First-principles data

- interstitial Y atom in hydrogenated amorphous carbon (a-C:H) containing 36 at.% H, net charge +1, mean of per-cell minimum-energy sites: r²SCAN (remark: this method missed its lab check; the glass is a bond-switching model; an electronic state is unsure) nearest-neighbor distance of Y 2.29 Å